First-principles data

Y2Ni6In in I4_1/amd, (001) facet, spin-restricted
functional: r2SCAN
surface energy: 1.45 J/m²

AlB2-type ThAl2
functional: r²SCAN+rVV10
density: 6.80 g/cm³
energy above competing phases: -56 meV/atom
cohesive energy: 5.13 eV/atom
states at Fermi level: 0.16 per eV per atom
measured: density 6.822 g/cm³ (X-ray density)

hexagonal Y2O2S
functional: r2SCAN
shear modulus: 71 GPa
Young's modulus: 179 GPa

CsCl-type NpAs in Pm-3m
functional: r2SCAN
net moment: 2.00 μB per atom